Calculated properties

SrNi4As3 (space group P4/mmm); r²SCAN; electric field gradient (EFG) Vzz at strontium nuclei: -1.64 ×10²¹ V/m²; electric field gradient asymmetry η at the strontium nucleus: 0.00; magnitude of CQ(Sr): 12.1 MHz; highest Sr NQR frequency: 2.02 MHz; electric field gradient (EFG) Vzz at nickel nuclei: -1.22 ×10²¹ V/m²; electric field gradient asymmetry η at the nickel nucleus: 0.49
orthorhombic C₄H₈N₂O₂ (space group Pbca); r2SCAN+rVV10; electric field gradient (EFG) Vzz at oxygen nuclei: -13.8 ×10²¹ V/m²; electric field gradient asymmetry η at the oxygen nucleus: 0.38; magnitude of CQ(O): 8.57 MHz; highest O NQR frequency: 2.50 MHz; electric field gradient (EFG) Vzz at nitrogen nuclei: -6.37 ×10²¹ V/m²; electric field gradient asymmetry η at the nitrogen nucleus: 0.43
monoclinic ZrP₂Se (space group Pm); r2SCAN+rVV10; electric field gradient (EFG) Vzz at zirconium nuclei: 6.91 ×10²¹ V/m²; electric field gradient asymmetry η at the zirconium nucleus: 0.10; magnitude of CQ(Zr): 29.4 MHz; highest Zr NQR frequency: 8.80 MHz; electric field gradient (EFG) Vzz at selenium nuclei: 3.20 ×10²¹ V/m²; electric field gradient asymmetry η at the selenium nucleus: 0.64
MnIn2Br6Cl2 (space group C2/m); r2SCAN+U+rVV10; electric field gradient (EFG) Vzz at manganese nuclei: 0.25 ×10²¹ V/m²; electric field gradient asymmetry η at the manganese nucleus: 0.31; magnitude of CQ(Mn): 2.03 MHz; highest Mn NQR frequency: 0.597 MHz; electric field gradient (EFG) Vzz at indium nuclei: -7.96 ×10²¹ V/m²; electric field gradient asymmetry η at the indium nucleus: 0.50
Sc8RhSn2 (space group Immm); r²SCAN; electric field gradient (EFG) Vzz at rhodium nuclei: -12.2 ×10²¹ V/m²; electric field gradient asymmetry η at the rhodium nucleus: 0.57; electric field gradient (EFG) Vzz at tin nuclei: -3.70 ×10²¹ V/m²; electric field gradient asymmetry η at the tin nucleus: 0.57
tetragonal BiNiBa₂N (space group P4/mmm); r2SCAN+rVV10; electric field gradient (EFG) Vzz at barium nuclei: 20.1 ×10²¹ V/m²; electric field gradient asymmetry η at the barium nucleus: 0.08; magnitude of CQ(Ba): 115 MHz; highest Ba NQR frequency: 57.4 MHz; electric field gradient (EFG) Vzz at nickel nuclei: -0.39 ×10²¹ V/m²; electric field gradient asymmetry η at the nickel nucleus: 0.00
orthorhombic Rh₂PdMgO₆ (space group Cmmm); r²SCAN; electric field gradient (EFG) Vzz at magnesium nuclei: 2.41 ×10²¹ V/m²; electric field gradient asymmetry η at the magnesium nucleus: 0.20; magnitude of CQ(Mg): 11.6 MHz; highest Mg NQR frequency: 3.46 MHz; electric field gradient (EFG) Vzz at rhodium nuclei: -7.56 ×10²¹ V/m²; electric field gradient asymmetry η at the rhodium nucleus: 0.47
hexagonal Ga₄EuNa (space group P6̄m2); r²SCAN; electric field gradient (EFG) Vzz at sodium nuclei: 0.11 ×10²¹ V/m²; electric field gradient asymmetry η at the sodium nucleus: 0.03; magnitude of CQ(Na): 0.267 MHz; highest Na NQR frequency: 0.134 MHz; electric field gradient (EFG) Vzz at europium nuclei: 4.46 ×10²¹ V/m²; electric field gradient asymmetry η at the europium nucleus: 0.04